{"formula": "BaMgAs2O7", "sg": "#14", "case": "gap: G0W0, wavelength: 205, thickness: 500", "xc": "r2SCAN+rVV10 with independent particles and G0W0's gap, at 205 nm", "index of refraction at λ = 205 nm (if hν is below the direct bandgap)": 1.80, "optical birefringence at λ = 205 nm (provided ħω is below the direct bandgap)": 0.011}